Calculated properties

NbTaSi3C5 (P3m1) (at 4.5 gigapascals) was studied in hybrid DFT (HSE06), where its cell volume per atom equals 12 Å³/atom.
Within DFT (r2SCAN), ordered In0.2Ga0.4Al0.4As (Imm2) is found to have a cell volume per atom of 24 Å³/atom.
Within PET-OMAD-S (machine-learned potential), Heusler SnRu2Hf is found to have a compression modulus of 205 GPa.
Within DFT (r2SCAN), ordered GaMo0.5W0.5O4F (P-4m2) is found to have a lowest zone-centre optic mode frequency (negative when imaginary) of -78.92 cm^-1.
SrSbBiO6 (P312) (uniaxial strain ∥ [11-20]: -1.5%) was studied in DFT (r2SCAN), where its average transverse strain equals 0.572 %.
Within MACE-MPA-0 (machine-learned potential), PdBaO3 (P6_3/mmc) (remark: without LO-TO splitting) is found to have an ω_max(Γ) of 545 cm^-1.
Within EAM (force field), PtTa5 (C2/m) (biaxial ε∥ = +1.5%, (100) plane) is found to have a strain-induced change in total energy of 4.736 meV/atom and a half-trace of the in-plane stress tensor (compression negative) of 2.840 GPa.
Within vdW-DF3-opt1, ordered Al1.5Ga0.5S2Se (Cm) (remark: doubtful) is found to have an orientationally averaged effective hole mass (harmonic average) of 0.772 m0.
Within DFT (LDA), Sc2HfGaC (P4/mmm) is found to have a cell volume per atom of 17 Å³/atom.
Within SevenNet-0 (machine-learned potential), TiSi4C5 (P3m1) is found to have a lowest zone-centre optic mode frequency (negative when imaginary) of 96.74 cm^-1.
ordered MgPb2S2.5Se0.5 (Pmm2) was studied in MACE-MPA-0 (machine-learned potential), where its cell volume per atom equals 25 Å³/atom.
Within DFT (LDA), AlNaS2 (C2/c) (remark: doubtful: it relaxed to a cell whose proportions differ from the given one's by over 8%) is found to have a ΔEf of -1.3 eV per atom.
Within DFT (LDA), BeSe (beryllium selenide) (P4_2/mnm) (uniaxial strain ∥ [001]: +2%) is found to have a theoretical Eg of 2.8 eV. As measured, unstrained BeSe (F-43m) has a band gap of 4.2 eV.
Within r2SCAN+D3(BJ), CuAgSi (F-43m) is found to have a near-Fermi-level density of states (DOS, window half-width ≈ 0.2 eV) of 0.361 states/eV per atom and an avg. Fermi velocity vF of 11.29 10⁵ m/s.
ordered Mg0.25Cd0.75S (R3m) was studied in DFT-PBEsol, where its cell volume per atom equals 24 Å³/atom.
AlAuO2 (Pna2_1) was studied in DFT-PBEsol (remark: without LO-TO splitting), where its ω_max(Γ) equals 860 cm^-1.